{"compound": "BaFe2Al9", "space_group": "P6/mmm", "system": "neutral Al interstitial, 24-atom cell", "method": "LDA", "density of states within about 0.4 eV of the Fermi level [states/eV per atom]": 0.459}
{"compound": "NbS₂", "system": "neutral V_S center in a sheet, supercell size: 36 atoms", "method": "LDA", "remark": "doubtful", "density of states within about 0.4 eV of the Fermi level [states/eV per atom]": 0.549}